Computed values

The adsorbed product of the step O-H* + ZnEt2 → O-ZnEt* + C2H6 on a-Al₂O₃ (7.2 OH/nm²) (adsorbed at a surface density of 0.90 × 10¹⁴ per cm²) was studied in r²SCAN on r²SCAN+rVV10 geometries (remark: one small patch, and a learned potential made the glass; the surface is metastable, as it has a lower form; the product may have lower forms), where its shift of the vacuum level by the adsorbate (relative to the adsorbate-free surface) equals -0.39 eV.

H at an interstitial site in amorphous Sn-Zn oxide (Sn:Zn = 2:1 at. ratio) (averaged across sites) was studied in DD-PBE0 (remark: a learned potential made the glass; not checked against measurements), where its lowest single-hop barrier (charge +1, the proton moves to another O) equals 0.62 eV.

GaN(101̄0) terminated with one F per top Ga and one H per top N, after adsorption of 6.1 HF per nm² (A = 0.99 nm² per surface cell) was studied in r²SCAN+rVV10 (remark: a rebuilt layer, which a real surface needn't reach; from a provisional projection), where its mean F-Ga ICOHP (added F bonded to 2 Ga) equals -4.27 eV and its mean F-Ga bond order ICOBI (added F bonded to 2 Ga) equals 0.37.

An O atom (bonded to 2 In and 1 Ga; 3.11 Å from the defect) at an O vacancy holding one H (charge +1; as H on metal; the missing O was bonded to 3 In and 1 Ga; nearest metals In at 2.1 Å, In at 2.3 Å, In at 2.3 Å, Ga at 2.4 Å and Ga at 3.7 Å) in amorphous In-Ga-Zn oxide (In:Ga:Zn = 3:2:1) was studied in r²SCAN (remark: not checked against measurements; a learned potential made the glass; without the cell's charged background, about 0.2 eV higher per unit of positive charge; with the core hole its sign may differ), where its initial-state O 1s binding-energy shift (relative to its element's mean in the defect-free film) equals -0.74 eV and its initial-state O 1s binding-energy shift (relative to the same atom without the defect) equals -0.11 eV.